Simulation summary

1. β-Al0.5In0.5GaO3/β-AlIn0.5Ga0.5O3 heterostructure on β-Ga2O3(001): a dielectric-dependent hybrid + spin-orbit coupling (remark: this method failed a lab check: barrier for holes) Ev(first layer) - Ev(second layer) 0.156 eV
2. film of Ti2GaN(0001) (P63/mmc) on MgO(100) (Fm-3m): r²SCAN+rVV10 (remark: this method failed a lab check: work of separation) W_sep 0.832 J/m2
3. film of AlAsO4(0001) (P3121) on AlPO4(0001) (P3121): r²SCAN+rVV10 shortest nearest-neighbor distance across the interface 1.73 Å
4. PtY gate on a-HfSiO4: r²SCAN with HSE06 band edges (remark: a learned potential made the glass; doubtful) Schottky barrier height for holes 5.11 eV
5. film of Hf(0001) (P63/mmc) on C(110) (Fd-3m), coincidence cell 4: r²SCAN+rVV10 shortest nearest-neighbor distance across the interface 2.11 Å
6. film of CuAlS2(101) (I-42d) on LaAlO3(110) (Pm-3m), coincidence cell 2: r²SCAN+rVV10 W_sep 1.53 J/m2, shortest nearest-neighbor distance across the interface 1.77 Å, interface dipole (ID) 1.51 eV
7. BeTe(110) (F-43m) covered by CuGaSe2(110) (I-42d): r²SCAN+rVV10 with HSE06 band edges Ev(film) - Ev(substrate) -0.122 eV, Ec(film) - Ec(substrate) -1.14 eV
8. PtCoO2(01-12) (R-3m)/GaN(0001)B (P63mc) contact, coincidence cell 2: r²SCAN+rVV10 with HSE06 band edges (remark: this method failed a lab check: a barrier's change between two metals on one substrate) Schottky barrier height for electrons 1.75 eV, Schottky barrier height for holes 1.45 eV
9. film of La2Hf2O7(110) (Fd-3m) on CuAlS2(110) (I-42d): r²SCAN+rVV10 W_sep 0.954 J/m2, shortest nearest-neighbor distance across the interface 1.74 Å, interface dipole (ID) -1.33 eV
10. film of MgO(100) (Fm-3m) on Ca4Al6O13(100) (I-43m): r²SCAN+rVV10 W_sep 0.746 J/m2, shortest nearest-neighbor distance across the interface 1.84 Å, interface dipole (ID) 0.676 eV
11. NiTl gate on a-HfO2: r²SCAN with HSE06 band edges (remark: a learned potential made the glass; doubtful) Schottky barrier height for holes 3.91 eV
12. single-layer PtTe2/TiC(100): r²SCAN+rVV10 unrelaxed interfacial cleavage energy 0.552 J/m2, vertical distance between the monolayer and the surface 2.86 Å, WF of the contact 4.56 eV, vacuum level shift on adding the 2D layer -0.0714 eV
13. Ta5Ga2N (I4/mmm): r2SCAN meta-GGA calculated density 14.04 g/cm^3, decomposition energy (negative if stable) 256 meV/atom, E_coh per atom 6.64 eV atom⁻¹, DOS at EF 0.50 per eV per atom
14. CoSn2(110) (I4/mcm)/ZnSiO3(100) (C2/c) contact: r²SCAN+rVV10 with HSE06 band edges (remark: this method failed a lab check: a barrier's change between two metals on one substrate) Schottky barrier height for electrons 2.01 eV, Schottky barrier height for holes 3.54 eV
15. orthorhombic Te2SeO7 (Pmn21): r²SCAN+rVV10 net magnetization 0.00 Bohr magnetons per atom
16. Cu3NbSe4(110) (P-43m) covered by Na2O(110) (Fm-3m): r²SCAN+rVV10 with HSE06 band edges Ev(film) - Ev(substrate) -0.616 eV, Ec(film) - Ec(substrate) 0.827 eV